First-principles data

Crystal; System; Theory; Nearest-neighbor H-Rh distance (shortest) [angstrom]; q_Bader(H solute) [e]; Additional expansion perpendicular to the boundary plane vs. the clean boundary [angstrom]
H at the Σ5 (001) twist grain boundary in fcc Rh; interstitial, 2.77 solute atoms per nm²; DFT (r2SCAN); 1.78; -0.12; 0.04